Formula; Symmetry; Case; Functional; Remark; Result
CoAgCu; C2/m; neutral Cu-on-Co antisite, 36-atom cell, from the pure elements; BEEF-vdW; doubtful: it includes the strain energy of another functional's geometry; defect formation enthalpy ΔHf -0.14 eV
monoclinic AlGa₄In₂ScAs₈; Pm; -; PET-OMat-S (machine-learned potential); -; "Voigt–Reuss–Hill shear modulus 25.34 GPa; aggregate Young's modulus Y (VRH) 65.84 GPa; highest Gamma-point phonon wavenumber of the calculated cell 342.7 1/cm; mixing energy relative to In₃Ga₄AlAs₈ and Sc₃Ga₄AlAs₈ in the Pm structure 3.171 meV atom⁻¹; isotropic Poisson ratio (VRH) 0.299; longitudinal acoustic velocity (polycrystalline average) 4.322 km/s"
InGa2AlSb4; C2; Sn substituting for In, 1 in 6; DFT-HSE06; -; "calculated max. energy gap near EF 0.624 eV; calculated HOMO-LUMO energy gap ΔEHL 0.000 eV"
WMoS3Te; R3m; neutral S vacancy (site 3 of 3), 24-atom cell, from the pure elements; rVV10; -; defect formation enthalpy ΔHf 3.58 eV
tetragonal Rh₂LaP₂(100) surface; I4/mmm; 6.2 Å thin film; DFT-r2SCAN; -; γ_surf 1.50 J m-2
tetragonal AlInCu₂Te₄; I-4; Hg_In defect, on 1 of 5 sublattice sites; TM; doubtful: it includes the strain energy of another functional's geometry; substitution energy 0.65 eV
Mg2NiCu; Fm-3m; (110) surface, 8.7 Å film; r2SCAN+rVV10; -; density of states N(E) averaged over approximately EF ± 0.2 eV 0.485 states/eV per atom
double perovskite NbLa₂LiO₆; -; -; HISS; -; calculated direct gap Eg,dir 6.000 eV
WC-type ZrSe(11-20) surface; P-6m2; 5.3 Å thin film; MS-PBEl; -; electron work function 3.52 eV
orthorhombic Al₄CuPdCa₂; Amm2; neutral V_Al defect (12-fold site), 32-site supercell, all Δμ = 0 relative to the elemental phases; SevenNet-0 (machine-learned potential); -; defect formation enthalpy ΔHf 1.37 eV
Co2Ag2Cu; R3m; neutral Co-on-Ag antisite (next to 6 Ag, 3 Co and 3 Cu), 35-atom cell, from the pure elements; SOGGA11; doubtful: it includes the strain energy of another functional's geometry; defect formation enthalpy ΔHf -0.25 eV
monoclinic Nb₄TaGe₃; C2/c; neutral Ta_Nb defect, cell size N_atoms = 32; DFT-HSE06; -; density of states N(E) averaged over approximately EF ± 0.4 eV 0.410 states/eV per atom